Mo (molybdenum) [#229], Ti_Mo–P_Mo defect pair, supercell of 108 sites, pair 2.73 Å apart on sites 2.73 Å apart, no host atom adjacent to both
functional: r2SCAN
change in the relaxation volume on pairing: 0.3 Å³
largest displacement of a host atom: 0.02 Å
Bader charge of Ti: 1.20 e
shortest Ti-Mo distance: 2.73 Å
displacement of Ti off the lattice site: 0.00 Å
Bader charge of P: -1.08 e